Simulation summary

Compound  Case  Theory  Remark  Ru 3d5/2 core-electron binding energy (CEBE) from E_F on a scale anchored to one measured line [eV]  ΔBE(Ru 3d5/2) vs. the substrate peak [eV]
(2×2)-O/Ru(0001) (0.25 ML, hcp hollow)  Ru atom (bonded to 7 C, and to 3 Ru of the surface) of intact adsorbed tricarbonyl(2,3-dimethylbutadiene)ruthenium, areal coverage of 0.99 per square nanometer  RPBE ΔSCF on r2SCAN+rVV10 geometries  its lab check passed, but had no case like this; at best metastable, as a reacted form is lower; less sure for a transition metal in a compound  280.70  0.70